Simulation summary

Within r²SCAN, ordered MnS₀.₅Te₀.₅ (No. 31) (at 1.5 GPa) is found to have a lowest optical phonon frequency at Γ (imaginary shown as negative) of 41.12 1/cm.

Mg₂BeHg₃Te₆ (magnesium beryllium mercury telluride) (No. 156) was studied in GGA-PBEsol, where its lowest optical phonon frequency at Γ (imaginary shown as negative) equals 16.07 1/cm.

Within GGA-PBEsol, Ta3C2 (R-3c) is found to have a lowest optical phonon frequency at Γ (imaginary shown as negative) of 121.9 1/cm, an e-ph resistivity at 300 K (I ∥ ab) of 61.95 μΩ·cm, an e-ph resistivity at 300 K (I ∥ c) of 27.99 μΩ·cm, an electron-phonon coupling parameter of 0.729 and an electron mean free path λ (300 K) of 3.092 nm.

Within r²SCAN, intermetallic CaCu (No. 63) (lattice fixed to that of CaAu) is found to have a lowest optical phonon frequency at Γ (imaginary shown as negative) of 113.5 1/cm.

Ge₄SF₆ (No. 146) (at 1.5 GPa) was studied in rVV10, where its lowest optical phonon frequency at Γ (imaginary shown as negative) equals 69.06 1/cm.

ordered Mg₀.₅Cd₀.₅Te₀.₅S₀.₅ (No. 6) (+5.4% shear, axes [001] and [010]) was studied in GGA-PBEsol, where its lowest optical phonon frequency at Γ (imaginary shown as negative) equals 24.50 1/cm.

Within r²SCAN, MgTiGa2 (P4/mmm) (+0.8% uniaxial strain along [001]) is found to have a lowest optical phonon frequency at Γ (imaginary shown as negative) of 145.9 1/cm.

Within r²SCAN, ordered ZnS₀.₆Se₀.₂Te₀.₂ (No. 44) is found to have a lowest optical phonon frequency at Γ (imaginary shown as negative) of 50.31 1/cm, an average high-frequency dielectric constant of 6.163 and a long-wavelength refractive index n∞ averaged over polarisation directions of 2.482.

Within HSE, PdPbF₆ (palladium lead fluoride) (No. 148) (under biaxial strain of +1% in the (0001) plane) (remark: doubtful: it relaxed to a cell whose proportions differ from the given one's by over 8%) is found to have a lowest optical phonon frequency at Γ (imaginary shown as negative) of 55.45 1/cm.

LiBSnO4 (I-4) was studied in GGA-PBEsol, where its lowest optical phonon frequency at Γ (imaginary shown as negative) equals 189.8 1/cm, its average high-frequency dielectric constant equals 3.442, its long-wavelength refractive index n∞ averaged over polarisation directions equals 1.855 and its ne − no equals 0.028.

Within MACE-MPA-0 (machine-learned potential), MoRh2Al (I4/mmm) is found to have a lowest optical phonon frequency at Γ (imaginary shown as negative) of 54.22 1/cm.

Within GFN1-xTB (tight binding), 1T-TiS2 (P-3m1) (+1% uniaxial strain along [11-20]) (remark: doubtful: it relaxed to a cell whose proportions differ from the given one's by over 8%) is found to have a lowest optical phonon frequency at Γ (imaginary shown as negative) of 223.7 1/cm.

Within r²SCAN, intermetallic Nb₅Fe (No. 123) is found to have a lowest optical phonon frequency at Γ (imaginary shown as negative) of 67.42 1/cm.

ordered Cd₀.₈Hg₀.₂Se₀.₂Te₀.₈ (No. 82) (+1.2% uniaxial deformation along [110]) was studied in HSE, where its lowest optical phonon frequency at Γ (imaginary shown as negative) equals 34.96 1/cm.

stannite-type ZnCu₂GeS₄ (+2.4% uniaxial deformation along [001]) was studied in r²SCAN, where its lowest optical phonon frequency at Γ (imaginary shown as negative) equals 83.45 1/cm.

Sc₃In₂GaN₆ (scandium indium gallium nitride) (No. 156) (+2.25% shear, axes [11̄00] and [0001]) was studied in GGA-PBEsol, where its lowest optical phonon frequency at Γ (imaginary shown as negative) equals 55.23 1/cm.

Within MACE-MPA-0 (machine-learned potential), AgH₃N₃C₃O₃Cl (No. 160) is found to have a lowest optical phonon frequency at Γ (imaginary shown as negative) of 41.07 1/cm.

CuNa₂PS₄ (No. 121) was studied in HSEsol, where its lowest optical phonon frequency at Γ (imaginary shown as negative) equals 71.15 1/cm.

Within HISS, Ti₃O (titanium oxide) (No. 167) is found to have a lowest optical phonon frequency at Γ (imaginary shown as negative) of 170.6 1/cm.

Within GGA-PBEsol, ordered Cd₀.₂₅Hg₀.₂₅Zn₀.₅Se (No. 160) is found to have a lowest optical phonon frequency at Γ (imaginary shown as negative) of 23.17 1/cm.

NaBVO₄ (No. 82) was studied in r²SCAN, where its lowest optical phonon frequency at Γ (imaginary shown as negative) equals 136.4 1/cm.

Mg2BN2I (C2/c) was studied in PBEsol+SOC, where its lowest optical phonon frequency at Γ (imaginary shown as negative) equals 56.25 1/cm.

Within r²SCAN, NaRhF₆ (sodium rhodium fluoride) (No. 148) is found to have a lowest optical phonon frequency at Γ (imaginary shown as negative) of -42.68 1/cm.

FeMn3B2 (Fmm2) (+2% biaxial strain in the (001) plane) was studied in GGA-PBEsol, where its lowest optical phonon frequency at Γ (imaginary shown as negative) equals 230.8 1/cm.

Mg2Cd2HgTe5 (R3m) (-2.4% biaxial strain in the (0001) plane) was studied in PET-OMat-S (machine-learned potential), where its lowest optical phonon frequency at Γ (imaginary shown as negative) equals 17.71 1/cm.

Within GGA-PBEsol, Cs₂LiIrBr₆ (cesium lithium iridium bromide) (No. 164) is found to have a lowest optical phonon frequency at Γ (imaginary shown as negative) of 39.17 1/cm, an average high-frequency dielectric constant of 3.707, a long-wavelength refractive index n∞ averaged over polarisation directions of 1.925 and a ne − no of -0.011.

α-SnS (Pnma) was studied in PET-OMAD-S (machine-learned potential) (remark: doubtful: it relaxed to a cell whose proportions differ from the given one's by over 8%), where its lowest optical phonon frequency at Γ (imaginary shown as negative) equals 35.55 1/cm.

Within PET-MAD-S 1.6 (machine-learned potential), Ca3AuN (Pm-3m) (+1.2% uniaxial strain along [001]) is found to have a lowest optical phonon frequency at Γ (imaginary shown as negative) of 64.80 1/cm.

hexagonal Mg₃BN₃ (under biaxial strain of +1.6% in the (101̄0) plane) was studied in GGA-PBEsol, where its lowest optical phonon frequency at Γ (imaginary shown as negative) equals 53.15 1/cm.

CdBr₃ (cadmium bromide) (No. 5) was studied in GGA-PBEsol, where its lowest optical phonon frequency at Γ (imaginary shown as negative) equals 22.91 1/cm.

Within r²SCAN, rhombohedral perovskite CuLaO₃ (under biaxial strain of -0.5% in the (101̄0) plane) is found to have a lowest optical phonon frequency at Γ (imaginary shown as negative) of 59.02 1/cm.

Within GGA-PBEsol, PbCdCu₂S₂Se₂ (No. 5) (+3.6% shear, axes [010] and [100]) is found to have a lowest optical phonon frequency at Γ (imaginary shown as negative) of 52.31 1/cm.